DFT results

| Formula | Case | Method | Energy cost of deforming the surface to its adsorbed geometry [eV] | Adsorbate contribution to the deformation energy [eV] | Adsorbate-surface interaction energy relative to the deformed fragments [eV] | Ec^nl contribution to E_ads [eV] |
|---|---|---|---|---|---|---|
| TMA on the clean Cu(111) surface | coverage 1.14 × 10¹⁴ cm⁻², molecular state | r2SCAN+rVV10 | 0.13 | 1.05 | -2.27 | -0.48 |